In dangling bond (backed by two P and one O) with Si in place of the In near the interface of Al2O3 on In-terminated InP(001), depth 0.4 Å in InP from interface 1, upper cation-terminated InP(001)/Al2O3 interface by TASK (remark: one site in one model; the same calculation in HSE06 missed its lab check) => (+1/0) charge transition level above the VBM of InP 0.90 eV